Computed values

r²SCAN+rVV10 run on Sc2ZnN (P63/mmc) finished: magnetization M = 0.0 μB per atom